VMoB4 (Immm) | DFT (r2SCAN) | CIE 1976 lightness: 85 | a*: 2 | b*: 12 | metric chroma C*_ab: 12
Sr2CaPd2Pt7 (R-3m, rhombohedral) | DFT (r2SCAN) | intensity reflection coefficient at 450 nm: 55 % | intensity reflection coefficient at 550 nm: 63 % | intensity reflection coefficient at 633 nm: 65 % | intensity reflection coefficient at 650 nm: 66 %